At the DFT-r2SCAN level, rhombohedral NaGaIn2Cl6 (R-3, rhombohedral) (remark: without LO-TO splitting) shows an ω_max(Γ) of 296 cm-1.
At the DFT-HSE06 level, orthorhombic W2Mo (Cmcm, orthorhombic) (remark: without LO-TO splitting) shows an ω_max(Γ) of 263 cm-1.
At the DFT-HSE06 level, trigonal MgIr2Sn2 (P-3m1, trigonal) (remark: without LO-TO splitting) shows an ω_max(Γ) of 303 cm-1.
According to DFT-PBEsol, YPt3P (P4mm) (remark: without LO-TO splitting) has an ω_max(Γ) of 457 cm-1.